Computed values

YAl3N4 (Cm), Bi on Y's site, an ordered alloy by hybrid DFT (HSE06) => nearest-neighbour Bi–N distance, charge state -1 2.29 Å, Bi off-site displacement, q = -1 0.27 Å